YAl2N3 (Cmc21), neutral N vacancy (5-fold site), 36-atom cell, from the pure elements by PBEsol -> formation energy 4.78 eV
Mo1 Se4 Ta1 (P6̄m2), neutral vacant Se site (Va_Se) (next to 3 Mo), supercell size: 24 atoms, reference: pure elements by r²SCAN+rVV10 (remark: doubtful: it includes the strain energy of another functional's geometry) -> formation energy 3.47 eV
Hf1 N3 Zr2 (I4/mmm), neutral vacant N site (Va_N) (next to 1 Hf and 5 Zr), supercell size: 30 atoms, reference: pure elements by r2SCAN (remark: doubtful: it includes the strain energy of another functional's geometry) -> formation energy 3.66 eV
ScAgO2 (P63/mmc), neutral Ag-on-Sc antisite, 32-atom cell, from the pure elements by AM05 (remark: doubtful: it includes the strain energy of another functional's geometry) -> formation energy 9.49 eV
Al1 N2 Sc1 (R3̄m), neutral vacant N site (Va_N) (next to 6 Sc), supercell size: 32 atoms, reference: pure elements by TPSS (remark: doubtful: it includes the strain energy of another functional's geometry) -> formation energy 4.16 eV
ilmenite-type manganese metastannate, neutral vacant Sn site (Va_Sn), supercell size: 40 atoms, reference: pure elements by PBE -> formation energy 1.53 eV
As2 Ge2 Te5 (P3̄m1), neutral vacant Ge site (Va_Ge), supercell size: 36 atoms, reference: pure elements by MS2 (remark: doubtful: it includes the strain energy of another functional's geometry) -> formation energy 0.65 eV
CdZn4S5 (Cm), neutral Zn vacancy (site 4 of 4), 30-atom cell, from the pure elements by PBEsol -> formation energy 4.16 eV
Al2 Cd1 (I4/mmm), neutral Al on the Cd site (Al_Cd), 27-atom host supercell, Cd-rich regime by PET-MAD-S 1.6 (machine-learned potential) -> formation energy -0.27 eV
H4 K2 Pd1 (I4/mmm), neutral vacant H site (Va_H) (2-fold site), supercell size: 35 atoms, reference: pure elements by PBEsol -> formation energy 0.40 eV
Al2 Ba3 Si2 (Immm), neutral Al on the Si site (Al_Si), supercell size: 35 atoms, reference: pure elements by PBEsol -> formation energy 0.96 eV
Si6 Ta1 W2 (C2/m), neutral vacant Si site (Va_Si) (next to 5 Si and 5 W), supercell size: 27 atoms, reference: pure elements by rev-vdW-DF2 (remark: doubtful: it includes the strain energy of another functional's geometry) -> formation energy 2.55 eV
Ga2 In1 P3 (I4̄m2), neutral vacant In site (Va_In), supercell size: 30 atoms, reference: pure elements by r²SCAN+D3(BJ) (remark: doubtful: it includes the strain energy of another functional's geometry) -> formation energy 4.36 eV
Al1 In5 N6 (P3m1), neutral vacant N site (Va_N) (site 1 of 6), supercell size: 36 atoms, reference: pure elements by LAK (remark: doubtful: it includes the strain energy of another functional's geometry) -> formation energy 2.10 eV
Rb$_{3}$K$_{3}$Au$_{2}$O$_{2}$ (P$\bar{4}$m2, tetragonal), neutral K on the Rb site (site 1 of 2), 30-atom supercell, referenced to the pure elements by PET-OMat-S+D3(BJ) (machine-learned potential) -> formation energy -0.11 eV
Ag1 In2 Li2 (R3m), neutral vacant Li site (Va_Li) (8-fold site), supercell size: 35 atoms, reference: pure elements by PBE -> formation energy 0.51 eV
Al2 Ga3 In1 P6 (P4̄m2), neutral Al on the P site (Al_P) (site 1 of 3), supercell size: 24 atoms, reference: pure elements by PET-OMat-S (machine-learned potential) -> formation energy 3.26 eV
S2 Se1 Te1 W2 (P3m1), neutral Se on the Te site (Se_Te), supercell size: 24 atoms, reference: pure elements by MACE-MPA-0+D3(BJ) (machine-learned potential) -> formation energy -0.99 eV
Al2 Ga1 In1 O6 (R3), neutral In on the Ga site (In_Ga), supercell size: 40 atoms, reference: pure elements by r²SCAN+rVV10 (remark: doubtful: it includes the strain energy of another functional's geometry) -> formation energy 0.66 eV
chromium(III) fluoride (CrF₃) (R3̄c), neutral vacant F site (Va_F), 32-atom host supercell, Cr-rich regime by PBEsol -> formation energy 1.21 eV
C4 Si3 Ti1 (Pmm2), neutral vacant Si site (Va_Si) (site 2 of 2), supercell size: 32 atoms, reference: pure elements by MACE-MPA-0 (machine-learned potential) -> formation energy 5.85 eV
S3 Se2 Zn5 (Cm), neutral vacant S site (Va_S) (site 3 of 3), supercell size: 30 atoms, reference: pure elements by PBE (remark: doubtful: it includes the strain energy of another functional's geometry) -> formation energy 3.16 eV
Hf2 O8 Ti1 V1 (Pm), neutral vanadium on the Hf site (site 2 of 2), supercell size: 24 atoms, reference: pure elements by PBE (remark: doubtful) -> formation energy 3.65 eV
boron subphosphide (B₆P) (R3̄m), neutral interstitial O atom (Oᵢ), 28-atom host supercell, P-rich regime by WC (remark: doubtful: it includes the strain energy of another functional's geometry) -> formation energy -0.75 eV
Al2 Bi1 O6 Sc1 (R3), neutral interstitial Li atom (Liᵢ), supercell size: 40 atoms, reference: pure elements by PBEsol -> formation energy 1.90 eV
ZrSnS3Se (P3m1), neutral S vacancy (site 1 of 3), 24-atom cell, from the pure elements by PBE+D3(BJ) -> formation energy 1.85 eV
chalcopyrite zinc germanium phosphide, neutral P on the Ge site (P_Ge), supercell size: 32 atoms, reference: pure elements by PBE -> formation energy 1.29 eV
scandium aluminate (ScAlO₃) (R32), neutral Sc on the Al site (Sc_Al), supercell size: 40 atoms, reference: pure elements by PBEsol -> formation energy -1.24 eV
C5 Ti8 (R3̄m), neutral vacant C site (Va_C) (site 1 of 3), 26-atom host supercell, Ti-rich regime by r2SCAN -> formation energy 0.83 eV
In2 S1 Se1 (R3m), neutral Se self-interstitial (Seᵢ), supercell size: 28 atoms, reference: pure elements by PET-OMat-S+D3(BJ) (machine-learned potential) -> formation energy 1.41 eV
S2 Se2 Si1 Sn1 (C2), neutral vacant S site (Va_S), biaxially strained by +3% in the (001) plane (tetragonal {110}), cell of 30 atoms, relative to the elemental phases by MS2 (remark: doubtful: it includes the strain energy of another functional's geometry) -> formation energy 1.79 eV
HfSSe (P-6m2), neutral S vacancy, 24-atom cell, from the pure elements by PET-MAD-S 1.6 (machine-learned potential) (remark: doubtful: it includes the strain energy of another functional's geometry) -> formation energy 2.31 eV